Calculated properties

With PBEsol0, we obtain for La2GeI2 in C2/m a calculated E_gap of 1.33 eV.
Calculations on Al₆As₂PSb₃ in Cm with optB88-vdW yield a compression modulus of 58 GPa.
With PBEsol, we obtain for O-site F in rutile-type zirconia in P4₂/mnm (under +1% of biaxial strain in the (001) plane, 12.5% F) (remark: doubtful: the moment doesn't fit the electron count, so bands are partly filled on this k-mesh) a cell spin magnetic moment of 0.825 μB and a maximum local spin moment of 0.250 μB.
With PBEsol, we obtain for the (001) surface of RhCo in C2/m (3.9 Å film) a net spin moment of 1.33 μB per atom.
With MS2, we obtain for a sheet of VReSe₃S (remark: doubtful: it includes the strain energy of another functional's geometry) a ΔEf of -0.64 eV atom⁻¹.
With PBE+D3(BJ), we obtain for HfO₂ (hafnium oxide) in P3̄m1 a ΔEf of -3.36 eV atom⁻¹. In experiments on HfO2 (phase not stated), the formation enthalpy is -1113 kJ/mol, or -3.845 eV/atom (298 K).
With PBEsol, we obtain for LiFe₆Si₄ in R3̄m a crystallographic density Dx of 5.937 g/cm^3, a nearest-neighbor distance averaged over all atoms of 2.379 Å, a cell length a of 4.847 Å, a c-axis length of 18.74 Å and a Si–neighbour distance averaged over the 6 closest atoms of 2.398 Å.
Calculations on the Li₉Bi₂Sb (0 0 1) surface in Immm (7.0 Å film) with r²SCAN yield an E_vac − E_CBM of 3.37 eV.
Calculations on the (110) surface of rock-salt CdS in Fm-3m (17.2 Å film) with PBEsol yield a surface energy per unit area of 0.73 J/m².
With PET-OMat-S (machine-learned potential), we obtain for a neutral Mo monovacancy (next to 3 S and 3 Se) in WMoS₂Se₂ in P3m1 (36-atom cell, from the pure elements) (remark: doubtful: it includes the strain energy of another functional's geometry) an energy of formation of 5.05 eV.
Calculations on Ti₂SeS₂Te in P3m1 with r²SCAN+rVV10 (remark: doubtful: it includes the strain energy of another functional's geometry) yield an E_mix (ref. Ti₂Se₃Te and Ti₂S₃Te, both P3m1) of -13.94 meV/atom.
Calculations on Ga₂ScInO₆ in R3 with PBEsol yield an average electron effective mass of 0.30 m0.
With LDA, we obtain for a neutral Si monovacancy in HfSiC₂ in R3m (28-atom cell) a cell spin magnetic moment of 0.001 μB and a maximum local spin moment of 0.000 μB.
Calculations on a neutral Ca monovacancy in Rb₂Ca₂AsSb in P4mm (under +1.5% of biaxial strain in the (001) plane, 24-atom cell) with PBE+D3 yield a cell spin magnetic moment of 2 μB and a maximum local spin moment of 0.435 μB.
Calculations on a sheet of ordered W₀.₅Mo₀.₅S₂ in Pmmn (1 layer) with LDA yield an ionization energy of 6.05 eV.
With AM05, we obtain for InGa₃Al₄O₁₂ in R3 (remark: doubtful: it includes the strain energy of another functional's geometry) an E_mix (ref. GaAlO₃ and InAlO₃, both R3c) of 15.04 meV/atom.
Calculations on ordered Na₀.₅Li₀.₅C in Imm2 with PBEsol yield a calculated E_gap of 3.33 eV.
With PBE, we obtain for AlMo in Cmmm a cell length a of 3.313 Å, a lattice constant b of 4.332 Å, a c-axis length of 4.270 Å, a crystallographic density Dx of 6.662 g/cm^3, a nearest-neighbor distance averaged over all atoms of 2.702 Å and a shortest interatomic contact of 2.702 Å.
Calculations on the (11-20) surface of BeZn2S2Se in P3m1 (3.7 Å film) with PBEsol yield an ionization energy of 6.24 eV.
With PBEsol, we obtain for rhombohedral BiAlO₃ in R3c a ΔEf of -2.05 eV atom⁻¹.
With SevenNet-l3i5 (machine-learned potential), we obtain for the (010) surface of Ga3As2Sb in Imm2 (12.5 Å film) a surface energy per unit area of 0.56 J/m².
Calculations on the (10-10) surface of L11 NiCu in R-3m (4.2 Å film) with LDA yield an E_vac − EF of 5.22 eV.
With PBE, we obtain for the β-gallium nitride (1 1 0) surface (8.0 Å film) a surface energy per unit area of 1.72 J/m².
Calculations on Ge₂SnN₄ in Pm with r²SCAN yield a calculated E_gap of 1.54 eV.